First-principles data

According to r2SCAN+rVV10, BCl3 adsorbed on dried amorphous SiO2, with strained, exposed Si and 1.4 free OH per nm² (coverage 0.69 per nm², intact) (remark: one small patch, and a learned potential made the glass; the surface is metastable, as it has a lower form; at best metastable, as a reacted form is lower in r2SCAN+rVV10) has a deformation energy of the surface of 0.24 eV, a deformation energy of the adsorbate of 0.92 eV, an interaction energy of the deformed adsorbate and surface of -1.71 eV, a nonlocal dispersion term of the adsorption energy of -0.32 eV, a zero-point energy change on adsorption of 0.02 eV and a highest harmonic wavenumber of the adsorbate of 800 cm-1.